Au₅Pt [P-62m] / HSE06 / volume: 17.1 Å³ per atom
CdHg₃Se₃Te [Amm2] / LDA (remark: without LO-TO splitting) / highest zone-center phonon: 184 cm⁻¹
C15 Ir₂U / r2SCAN (remark: doubtful) / shear modulus (Hill average): 102.8 GPa / Young's modulus (Hill average): 267.0 GPa / elastic constant C11: 327.5 GPa / elastic constant C12: 168.9 GPa / elastic constant C44: 122.2 GPa / Poisson's ratio (Hill average): 0.299
HfSnTe₆Zr [P3m1], biaxially strained by -0.8% in the (11-20) plane / rev-vdW-DF2 / volume: 30.5 Å³ per atom
O₆ScY₃ [R3], -1.6% [0001] uniaxial strain / HSE06 / mean transverse strain: 0.361 %
FeSbTi [P6₃mc] / SevenNet-0 (machine-learned potential) (remark: doubtful: it relaxed to a cell whose proportions differ from the given one's by over 8%) / elastic constant C44: 38.83 GPa / Poisson's ratio (Hill average): 0.399 / longitudinal speed of sound in a polycrystal: 4.662 km/s / transverse speed of sound in a polycrystal: 1.914 km/s / elastic Debye temperature: 252.4 K
La₃Pt₄Sc [P4/mmm], lattice fixed to that of Ca₃ScPt₄ / vdW-DF-cx+U (remark: doubtful) / density of states within about 0.2 eV of the Fermi level: 0.700 states/eV per atom
Cs₂F₅Mo [P4/mmm] / LDA / magnetic moment: 0.00 μB per atom
AuGa₃Zr₂ [R-3m] / HSE06 (remark: doubtful: it includes the strain energy of another functional's geometry) / formation energy: -0.59 eV per atom
KN₂V [Fd-3m] / PET-MAD-S 1.6 (machine-learned potential) / lowest optical phonon at the zone centre (negative if imaginary): -171.3 cm⁻¹
HfIrLiSn [F-43m] / r2SCAN / bulk modulus: 156 GPa
Ba₂In₄IrPt [Amm2], -1% [010] uniaxial strain / r2SCAN / volume: 26.6 Å³ per atom
CmPt2 [Fd-3m], at 12 GPa / LDA / theoretical band gap: 0.00 eV
CuMoO₄ [Cmcm], +1.6% [100] uniaxial strain / HSE06 / longest distance from O to its first shell of neighbours: 2.005 Å / mean transverse strain: -0.579 %
BaMoO₆W [P312] / PBEsol / density of states within about 0.4 eV of the Fermi level: 0.386 states/eV per atom / spin polarisation near the Fermi level: 78.51 % / largest spin moment on one atom: 1.402 μB
Cs₂O₃S [P-3m1] / OFR2 / volume: 22.8 Å³ per atom